DFT results

A Si atom (in C6H18BiClSbSi2; bonded to 3 C and Sb; one of 2 alike) of the adsorbed product of the step O-BiCl2* + Sb(SiMe3)3 → O-BiCl(Sb(SiMe3)2)* + SiMe3Cl (earlier: BiCl3 binds at O-H and loses Cl as HCl) on (101) face of alpha-cristobalite SiO2 carrying 4.9 hydroxyls per square nanometre as single silanols (adsorbate coverage of 0.61 per nm²) was studied in r2SCAN on r2SCAN+rVV10 geometries (remark: the product may have lower forms), where its Bader effective charge of silicon in the ground state equals 2.33 e and its spread of the Si 2p3/2 initial-state shifts across like atoms (highest minus lowest) equals 0.24 eV. Within DFT (r2SCAN), a Si-on-Ge substitution next to a Si-on-Ge substitution in rutile germania (charge 0, atom: Si with 6 O at 1.79 to 1.88 Å, part of the defect) is found to have a ground-state partial charge on silicon from Bader analysis of 3.25 e. Within r2SCAN on r2SCAN+rVV10 geometries, a surface Si atom (bonded to 3 Si, and to N of the adsorbate; 1.1 Å below the adsorbate-free surface's top heavy atom) beside intact adsorbed pyridine on bare Si(111), with adatoms and rest atoms (2×2) (coverage 0.65 per nm²) (remark: the real surface's full reconstruction is left out) is found to have a Bader effective charge of silicon in the ground state of 0.72 e and a Bader charge of Si with the core hole (hole charge included) of -0.48 e. Within DFT (r2SCAN), Hf on Si's site next to Si on N's site in beta-Si3N4 [P63/m] (charge +3, on the N site with 3 Si at 1.73 to 1.74 Å, atom: Si with 3 N at 1.72 to 1.81 Å, 1.7 Å from the defect) (remark: the vacancy's electrons may be shared out unevenly) is found to have a ground-state partial charge on silicon from Bader analysis of 2.10 e and a change in Si Bader charge relative to the perfect crystal of -0.98 e. A Si atom (in H8NSi3; bonded to 2 H and N, and to O of the surface) of reacted trisilylamine (split into H8NSi3 (on Ga and O) and H (on Ga)) on bare β-Ga2O3(010) (coverage 0.73 per nm²) was studied in r2SCAN on r2SCAN+rVV10 geometries (remark: the surface is metastable, as it has a lower form; other products may be lower), where its Bader effective charge of silicon in the ground state equals 2.87 e, its Bader charge of Si with the core hole (hole charge included) equals 2.43 e and its screening electrons gained by the adsorbate with the core hole (Bader count, which overstates charge transfer) equals 0.35.